compound & space group & theory & remark & result \\
\hline
palladium gold carbide (Pd$_{5}$AuC$_{2}$) & C2, monoclinic & r2SCAN meta-GGA & - & average volume per atom 13.5 Å3/atom \\
lanthanum platinum bismuth oxide (LaPtBiO) & P4/nmm, tetragonal & MACE-MPA-0 (machine-learned potential) & doubtful: it relaxed to a cell whose proportions differ from the given one's by over 8% & Voigt–Reuss–Hill shear modulus 13.49 GPa; isotropic Young's modulus in the Voigt–Reuss–Hill (VRH) scheme 36.76 GPa; C$_{11}$ 85.15 GPa; C$_{12}$ 48.23 GPa; C$_{13}$ 45.00 GPa; C$_{33}$ 38.34 GPa \\
La$_{8}$P$_{3}$NS$_{3}$ & R$\bar{3}$m, rhombohedral & r2SCAN meta-GGA & - & density of electronic states g(E) within roughly 0.4 eV on either side of the Fermi level 0.597 states/eV per atom \\
PbZn$_{5}$S$_{4}$Se$_{2}$ & P3m1, trigonal & DFT-LDA & doubtful: it includes the strain energy of another functional's geometry & formation energy from the elements -0.69 eV per atom \\